Computed values

Formula, Symmetry, System, Functional, Result
Al4Sb3As, P-43m, "K_Al defect, atomically ordered alloy", r²SCAN+rVV10, Bader charge of the K atom in charge state +1 0.75 e; Bader charge of the K atom in charge state -1 0.72 e; Bader charge of the K atom in charge state -2 0.72 e
ZrHfO4, Cmmm, K_i defect, DFT (r2SCAN), Bader charge of the K atom in charge state +1 0.70 e
CdI2-type HfS2, -, K_Hf defect, r²SCAN+rVV10, Bader charge of the K atom in charge state +1 0.80 e; Bader charge of the K atom in charge state -1 0.80 e; Bader charge of the K atom in charge state -3 0.71 e